{"compound": "Si(001)-2×1 with adsorbed H on all spectator sites", "system": "band of the antisymmetric B-H stretch of BH2 bonded to Ge and Si (one mode per cell) at the reacting site after the step B2H6(g) → BH3* + BH3(g) (at the two atoms of one dimer (bare Si and bare Ge)), 2.4 nm² surface cell", "method": "r2SCAN+rVV10", "remark": "not checked against measurements; this method's intensities are noisy on Si and Ge, and weak ones by twofold or more; the product may have lower forms", "infrared intensity per cell for polarization perpendicular to the surface [km/mol]": 0.0}
{"compound": "Rh(acac)(cod) adsorbed on Rh(111)", "system": "acac: acetylacetonate, cod: 1,5-cyclooctadiene", "method": "rev-vdW-DF2", "remark": "this method missed its lab check on binding energies", "adsorption Gibbs free energy ΔG_ads(T, p) at T = 200 °C and p = 10 Pa, harmonic approximation [eV]": -1.15, "adsorption Gibbs free energy ΔG_ads(T, p) at T = 300 °C and p = 10 Pa, harmonic approximation [eV]": -0.82, "adsorption Gibbs free energy ΔG_ads(T, p) at T = 400 °C and p = 10 Pa, harmonic approximation [eV]": -0.49}
{"compound": "one N atom replacing one O atom in amorphous In-Ga-Zn oxide (In:Ga:Zn atomic ratio 1:1:2)", "system": "averaged over sites, Fermi level at EC, chemical potentials from ½N₂ and ½O₂", "method": "DD-PBE0", "remark": "a learned potential made the glass; not checked against measurements, and a related check on crystals missed; a single hole may be bound too weakly", "charged-state formation energy (q = 0) [eV]": 4.69}
{"compound": "dissociation of adsorbed CH₃CH(CH₃)NC(CH₃)N into adsorbed CH₃C(CH₃)NC(CH₃)N and H on Cu(111)", "method": "optB88-vdW//rev-vdW-DF2", "remark": "not checked against measurements", "surface reaction energy ΔE, each adsorbate in its own cell [eV]": 0.46}
{"compound": "gaseous ScCl2(OEt)⁺", "system": "doublet, cation of: dichloro(ethoxo)scandium", "method": "ωB97X-D3(BJ)", "ZPE correction [eV]": 1.875}
{"compound": "wurtzite GaN", "system": "complex of interstitial N and Al incorporated on the Ga sublattice, charge +2, spin 1/2, about C1 symmetry, nucleus: Ga with 4 N at 1.94 to 1.96 Å, 3.95 Å from the atom with the most spin", "method": "HSE06", "remark": "the isotropic part lacks core polarization", "⁶⁹Ga principal hyperfine coupling constant (smallest in magnitude) [MHz]": -6.82, "middle principal value of A(⁶⁹Ga) by magnitude [MHz]": -8.10, "⁶⁹Ga principal hyperfine coupling constant (largest in magnitude) [MHz]": -8.45}
{"compound": "bare wurtzite ZnO(10-10)", "system": "reaction HfCl3* → HfCl2* + Cl* (further dissociation; following HfCl4 → HfCl3* + Cl*; the grafted Hf is bonded to three O of the surface), 1.34 nm² cell", "method": "transition-state theory on r2SCAN+rVV10", "remark": "not checked against measurements", "log10 of k in 1/s for the activated step at a temperature of 100 °C": 11.9, "log10 of k in 1/s for the activated step at a temperature of 200 °C": 12.1, "log10 of k in 1/s for the activated step at a temperature of 300 °C": 12.2, "log10 of k in 1/s for the activated step at a temperature of 400 °C": 12.2}
{"compound": "alpha-quartz SiO2", "space_group": "P3221", "system": "C on Si's site next to interstitial Cu, charge +1, C2 symmetry, local vibrational mode: the 2nd highest of 4, in a phonon gap", "method": "HSE06 at r2SCAN's lattice", "remark": "its lab check passed, but had no case like this; the structure may be metastable in r2SCAN", "harmonic vibrational frequency [1/cm]": 1029}
{"compound": "Si₂N₂O on (001)-oriented Si", "system": "Si dangling bond (backed by three Si, a centre of the Pb family) near the interface, 0.8 Å into the Si from interface 1, total charge -1, reaction: Si-H + H in a bond of the channel → bare Si + H2", "method": "r2SCAN + transition-state theory with a kT/h prefactor", "remark": "one path at one site in one model; the bonds that change differ from those named; the same calculation in HSE06 missed its lab check", "log10 of the ZPE-corrected forward rate constant in s⁻¹ at 125 °C": 1.2, "log10 of the ZPE-corrected forward rate constant in s⁻¹ at 400 °C": 6.2}
{"compound": "wurtzite AlN(0001) capacitor with Ti-terminated TiB₂(0001) electrodes under short-circuit boundary conditions", "system": "8 cation layers thick, AlB₂-type TiB₂ strained to match the film, single domain with abrupt interfaces, layers numbered along the polarization direction", "method": "r2SCAN+rVV10", "remark": "not checked against measurements", "layer-averaged cation Bader charge (cation layer 7) [e]": 2.40, "layer-averaged cation Bader charge (cation layer 8) [e]": 1.50}
{"compound": "aqueous cleavage of the Si-O bond of Si(OSi(OH)3)2F-OSi(OH)3 (a cluster model of SiO2) by HF2⁻", "system": "1 M etchant, 3 more waters treated explicitly, associative channel", "method": "ωB97M-V/SMD//B3LYP-D4", "remark": "this method missed its lab check", "electronic energy of the product complex relative to the isolated reactants [kJ mol⁻¹]": -76.7}
{"compound": "gas-phase dissociation c-C4F7 → C4F6 (SMILES FC1(F)[C]C(F)(F)C1(F)F) + F", "system": "parent molecule: heptafluorocyclobutyl radical", "method": "B2GP-PLYP-D3(BJ)//ωB97X-D3(BJ)", "remark": "not checked against measurements", "bond dissociation energy (BDE) at 0 K [eV]": 5.19}
{"compound": "the reactant complex of the gas-phase insertion RhCl3 + SiCl2 → Rh(SiCl3)Cl2", "system": "singlet", "method": "ωB97M-V//ωB97X-D3(BJ)", "remark": "not checked against measurements; a ground state's spin is unsure", "H_rel (298 K, separated reactants as zero) [kJ mol⁻¹]": -133.6}
{"compound": "amorphous 3:1:2 indium-gallium-zinc oxide", "system": "Zn atom (neighbours O at 1.93, 2.00 and 2.04 Å; H at 1.67 Å; nearest metal Zn at 2.66 Å; 1.67 Å from the defect) at an O vacancy holding one H (charge +1; as H on metal; the missing O was bonded to 2 In and 2 Zn; nearest metals Zn at 1.9 Å, In at 2.1 Å, In at 2.9 Å, Zn at 3.1 Å and Ga at 3.1 Å)", "method": "LAK on r2SCAN geometries", "remark": "such values missed their lab check; a learned potential made the glass", "⁶⁷Zn quadrupolar coupling constant C_Q [MHz]": 18.9, "quadrupole asymmetry parameter η": 0.69}
{"compound": "gas-phase DEA reaction GeCl₂I₂ + e⁻ → GeClI₂ + Cl⁻", "method": "PBE0-D3(BJ)//ωB97X-D3(BJ)", "remark": "not checked against measurements", "thermodynamic threshold energy at 0 K [eV]": -0.01}
{"compound": "a-InGaZnO₄", "system": "O atom (bonded to 2 Ga and 1 Zn; to 1 In, 1 Ga and 1 Zn without the defect; 3.66 Å from the defect) at an O vacancy holding two H (charge 0; as one H on metal and a hydroxyl; the missing O was bonded to 3 In; nearest metals In at 2.0 Å, In at 2.1 Å, In at 2.3 Å, Zn at 3.0 Å and Zn at 3.2 Å)", "method": "LAK on r2SCAN geometries", "remark": "such values missed their lab check; a learned potential made the glass; it may ionize in a larger cell; includes a lasting rearrangement of the glass", "electric quadrupole coupling constant C_Q of the O-17 nucleus [MHz]": 4.43}
{"compound": "an interstitial O2 molecule in amorphous Ga-Zn oxide (Ga:Zn = 1:5)", "system": "charge -1, as a superoxide ion, with O bonded to Ga at 2.11 Å, Zn at 2.26 Å, Zn at 2.34 Å, and O bonded to Zn at 2.05 Å", "method": "r2SCAN", "remark": "a learned potential made the glass", "d_O–O [angstrom]": 1.329, "highest harmonic wavenumber of the defect with the host atoms frozen [1/cm]": 1144, "average net Bader charge on that O [e]": -0.42}
{"compound": "oxygen vacancy in amorphous indium–gallium–zinc oxide (In:Ga:Zn atomic ratio 5:1:3)", "system": "168-atom model no. 1", "method": "HSE06", "remark": "a learned potential made the glass; not checked against measurements; the RPA puts such levels lower in energy; corrected for the glass's own relaxation", "trap depth below EC of the (+2/0) level, with the energetically preferred site taken for each charge [eV]": -0.43}
{"compound": "the aqueous conversion of [In(NH2OH)3(H2O)3]³⁺ (octahedral, singlet, ligand bound by 3 O on N, protonated at amine N ×3) to [In(NH2OH)3(H2O)4]³⁺ (pentagonal bipyramidal, singlet, ligand bound by 3 O on N, protonated at amine N ×3)", "system": "balanced by liquid water; ligand, in any protonation state: hydroxylamine", "method": "ωB97M-V/SMD//B3LYP-D4 with no outer waters", "remark": "not checked against measurements", "standard free energy change ΔG° at 25 °C [kJ mol⁻¹]": 15.3}
{"compound": "gaseous SnCl2", "method": "PBE0-D3(BJ)", "dipole moment [D]": 3.18, "orbital energy of the HOMO [eV]": -8.05, "calculated ε_LUMO − ε_HOMO [eV]": 4.89, "zero point energy [kJ mol⁻¹]": 4.9, "entropy at 298 K and standard pressure [J/(mol K)]": 305, "harmonic ν̃ of the most intense IR band [1/cm]": 339}
{"compound": "interstitial hydrogen near the interfaces of Si₃N₄ with the two polar faces of Al₀.₂₅Ga₀.₇₅N", "system": "in a-Si₃N₄, 5.4 Å from the Si₃N₄/Al₀.₂₅Ga₀.₇₅N(0001̄) interface (N face, interface 2), bound to 1 N for q = +1 and 1 Si for q = -1", "method": "TASK", "remark": "one site in one model; not converged with the cell's size; the same calculation in HSE06 missed its lab check", "trap energy ET − EV for the +1/-1 transition, with respect to the Al₀.₂₅Ga₀.₇₅N valence band [eV]": 2.96}
{"compound": "MgCp2 adsorbed on bare rutile SnO2(110)", "system": "adsorbed without dissociation, 0.78/nm²", "method": "r2SCAN+rVV10", "remark": "partly dissociated, with a bond stretched by over 18%", "adsorbate net charge from Bader analysis [e]": 0.77, "VL shift upon adsorption [eV]": -1.67}
{"compound": "gas-phase reaction e + SiH₂(SH) → SiH(SH) + H⁺ + 2e", "method": "ωB97M-V//ωB97X-D3(BJ)", "remark": "not checked against measurements", "thermodynamic threshold energy at 0 K [eV]": 15.61}
{"compound": "C₂H₂* on Al-terminated Al₃Ta(110)", "method": "detailed balance with unit sticking on RPBE//rev-vdW-DF2", "remark": "the same calculation in rev-vdW-DF2 missed its lab check on binding energies", "log10 of the desorption rate constant in s⁻¹ at 200 °C": 5.1, "log10 of the desorption rate constant in s⁻¹ at 300 °C": 7.2, "log10 of the desorption rate constant in s⁻¹ at 400 °C": 8.6}